Computed values

formula  space group  case  method  remark  result
Rb2KAu3Bi2  R-3m  -  r²SCAN  -  lattice constant a 6.499 Å; length of lattice vector c 22.34 Å
Pd5Ag  -  film with its surfaces parallel to the (010) planes, thickness t ≈ 12 Å  PBEsol  -  lattice constant a 3.876 Å; lattice parameter b 3.921 Å; nearest-neighbor distance averaged over all atoms 2.737 Å; out-of-plane distance between the outermost atoms 9.753 Å
CdBr2  -  Tl substitutional on Cd in a sheet, on 1 of 12 sublattice sites  HSE06  -  lattice constant a 4.058 Å; out-of-plane distance between the outermost atoms 3.188 Å; mean dopant-site bond length (CN = 6) 2.965 Å; ΔA_atom/A_atom 1.214 %
Co5Pt3Pd2  P4/mmm  Au substitutional on Co (next to 4 Co, 4 Pd and 4 Pt), x_Au = 10%  r²SCAN  doubtful: the cells may be in different spin or electronic states, so their differences needn't come from the stated change  lattice constant a 2.703 Å; length of lattice vector c 18.68 Å
Sc8As3SeS4  R-3m  Te substituting for S (site 1 of 2), 1 in 8  r²SCAN  -  lattice constant a 7.625 Å; length of lattice vector c 18.64 Å; mean dopant-site bond length (CN = 6) 2.825 Å; relative change in mean atomic volume 2.513 %
Ti4Cu3Al  P4mm  -  r²SCAN  -  lattice constant a 2.998 Å; length of lattice vector c 13.09 Å
cubic SrTiO3  Pm-3m  Gd substitutional on Ti, x_Gd = 12.5%  PBEsol  -  lattice constant a 3.945 Å; mean dopant-site bond length (CN = 6) 2.096 Å; relative change in mean atomic volume 4.227 %
Au5Ag4  I4/mmm  -  r²SCAN  -  lattice constant a 8.743 Å; length of lattice vector c 4.090 Å